| Crystal | Symmetry | Case | Theory | Result |
|---|---|---|---|---|
| Ga4HgSb4Te | R3m | - | HSEsol | net spin moment 0.00 μ_B/atom |
| Pb2HfZrO6 | Cm | (201) surface | r2SCAN | γ_surf 1.20 J/m^2 |
| N4YZr4 | I4/m | - | r2SCAN | mass density 6.71 g/cm3; energy above the convex hull of competing phases 37 meV per atom; atomization energy per atom 6.85 eV/atom; density of states at the Fermi level 0.33 per eV per atom |
| Cu2HgSiTe2S2 | C2 | - | AMSET without the carriers' screening of phonons (r²SCAN's bands fitted to HSE06's, with spin-orbit coupling) | AMSET-predicted Seebeck coefficient α at 600 K for 10¹⁹ cm⁻³ electron doping -197 μV/K; intrinsic electron–polar-phonon scattering rate at 600 K 56.8 per ps; POP share of the total electron scattering rate at 600 K (pure crystal) 93 % |
| Sc5S2 | C2/c | - | r2SCAN | shear modulus 28 GPa; modulus of elasticity 75 GPa |
| Cl14Mn3Rb6 | P3 | - | r²SCAN+U | K_0 9 GPa |
| pyrite-type MgSe2 | - | - | strained cells' stresses (r²SCAN) | input longitudinal modulus for the AMSET calculation 100 GPa |
| As2CsTe4 | P-1 | - | r²SCAN+rVV10 | net spin moment 0.00 μ_B/atom |
| CsN | Immm | - | r2SCAN | ω_max(Γ) without LO-TO splitting 1405 cm⁻¹; Raman efficiency of the most intense line between 700 and 1400 cm⁻¹ 0.0 10⁻⁹ per cm and steradian; differential Raman cross-section per unit volume summed over all non-LO lines between 700 and 1400 cm⁻¹ 0.0 10⁻⁹ per cm and steradian |
| NiAs-type aluminum monophosphide (10-12) | - | - | r2SCAN | γ_surf 0.77 J/m^2 |
| C2GaNb3 | P63/mmc | - | r2SCAN | r2SCAN resistivity of a square wire of width 8 nm at 300 K, including any spin-orbit correction 82.6 μΩ-cm; electron mean free time in the Drude model at 300 K 11.7 fs; phonon contribution to the resistivity at 77 K from Ziman's formula with the r2SCAN functional and any spin-orbit coupling (SOC) correction 6.23 μΩ-cm; intraband plasma energy at the r2SCAN level 2.55 eV; d ln ρ_e-ph/dT at T = 300 K (r2SCAN, SOC-corrected where applicable) 0.450 % per K; ratio of worst-direction to best-direction resistivity in r2SCAN, after any SOC correction 1.73 |
| CuGaMg2Se4 | I-42m | - | r²SCAN, from the elastic constants | polycrystalline longitudinal sound velocity 4.50 km s⁻¹; shear-wave speed in the polycrystal 2.27 km s⁻¹; Debye temperature θ_D calculated from elastic constants 260 K |